Simulation summary

When the (11-20) surface plane of MgPbSnS3 (space group P3m1) (5.9 Å slab) is calculated with DFT-r2SCAN, the calculated energy band gap is 0.49 eV.

When the (100) surface plane of RuRh2Pt (space group I-4m2) (5.7 Å slab) is calculated with TM, the E_vac − EF is 5.10 eV.

We ran MS0 on MnReFe4Al6 (space group C2/m) and found that its density of electronic states g(E) within roughly 0.4 eV on either side of the Fermi level is 0.541 states/eV per atom, its electron spin polarization in an energy window around EF is -15.65 % and its maximum spin magnetic moment on a single atom is 2.727 μ_B.

We ran DFT-r2SCAN on Sb substituting for Bi in Au7Bi (space group Fm-3m) (1 in 4) and found that its substitution energy E_sub is -0.19 eV.

When Se substituting for Si in α-quartz SiO2 (space group P3221) (1 in 9) is calculated with PET-OMat-S (machine-learned potential), the substitution energy E_sub is 7.85 eV.

When SrPdSb (space group I41md) is calculated with r²SCAN+SOC, the density of electronic states g(E) within roughly 0.4 eV on either side of the Fermi level is 0.428 states/eV per atom.

When the (010) surface plane of Pb4SnS3Se2 (space group Imm2) (11.9 Å slab) is calculated with DFT-PBEsol, the surface formation energy is 0.19 J m⁻².

When Ru incorporated on the Fe sublattice in FePt2Sn4 (space group P-1) (1 in every 4 substituted) is calculated with DFT-r2SCAN, the cell parameter a is 4.282 Å, the cell parameter along the b axis is 4.300 Å, the c-axis lattice parameter is 9.523 Å, the average nearest-neighbor distance at the 8-coordinate dopant site is 2.728 Å and the change in average atomic volume is 0.186 %.

When Y5Sc3As8 (space group R-3m) is calculated with DFT-r2SCAN, the bulk modulus B is 84 GPa.

We ran DFT-r2SCAN on the (010) surface plane of CaBiO2Cl (space group P21/m) (8.2 Å slab) and found that its surface formation energy is 0.59 J m⁻².

We ran DFT-PBEsol on Y2IrNi (space group P21/m) and found that its lowest optical-branch frequency at the BZ center (negative for an imaginary mode) is 67.24 cm-1.

When a neutral Ir antisite on the Si site in IrPdSi (space group F-43m) (48 atoms per supercell, pure elements as reference) is calculated with DFT-PBEsol, the ΔEf is 4.62 eV.

We ran r²SCAN+D3(BJ) on TaNbS4 (space group C2/m) and found that its mean separation ⟨d⟩ between tantalum and its 6 closest neighbors is 2.465 Å and its mean separation ⟨d⟩ between niobium and its 6 closest neighbors is 2.473 Å.

We ran WC on a neutral O interstitial in LiLuS2 (space group R-3m) (28 atoms per supercell, pure elements as reference) (remark: doubtful: it includes the strain energy of another functional's geometry) and found that its ΔEf is -1.04 eV.

We ran DFT (LDA) on In incorporated on the Cd sublattice in Mg2Cd2ZnTe5 (space group I-4m2) (10% In substitution) (remark: doubtful) and found that its net spin magnetization integrated over the cell is 0.460 μ_B and its maximum spin magnetic moment on a single atom is 0.106 μ_B.

When a (100) surface slab of ScHfCu (~8 Å thick, outermost Cu replaced by Au) is calculated with DFT-PBEsol, the calculated energy band gap is 0.00 eV.